First-principles data

HSE06+D3 run on germanium monophosphide, free-standing 2D crystal, two layers, turned 180°, P over Ge finished: calculated minimum direct band gap = 2.506 eV, adhesion energy between the two layers = 0.209 J/m^2
HSEsol run on ZrSeHI, free-standing 2D crystal, two layers, turned 180°, Se over H finished: calculated minimum direct band gap = 0.993 eV
HSE06+D3 run on Po2Bi2S, free-standing 2D crystal, two layers, parallel, Po over Bi finished: calculated minimum direct band gap = 0.959 eV, adhesion energy between the two layers = 0.258 J/m^2
TASK run on NbS2H, free-standing 2D crystal finished: calculated minimum direct band gap = 3.414 eV
HSE06 hybrid DFT run on PbAt2, free-standing 2D crystal, two layers, turned 180°, At over a deeper At finished: calculated minimum direct band gap = 2.559 eV
HISS run on GaAlSeS, sheet, two layers, turned 180°, Se over S finished: calculated minimum direct band gap = 3.303 eV
GW (G0W0@r2SCAN) run on CaMgSbI, sheet, two layers, turned 180°, I over I finished: calculated minimum direct band gap = 3.474 eV
HISS+SOC run on LuOBr, sheet, two layers, parallel, Br over Br finished: calculated minimum direct band gap = 5.530 eV
rVV10 run on Te2Se, free-standing 2D crystal, two layers, parallel, Te over Se finished: calculated minimum direct band gap = 0.547 eV
r2SCAN+rVV10 run on SrH2S2, free-standing 2D crystal, two layers, parallel, H over Sr finished: calculated minimum direct band gap = 4.334 eV
HSE06+D3 run on Sb2SSe2, sheet finished: calculated minimum direct band gap = 1.207 eV
r2SCAN+D3(BJ) run on Ga2TeSe, free-standing 2D crystal, two layers, turned 180°, Se over Te finished: calculated minimum direct band gap = 1.341 eV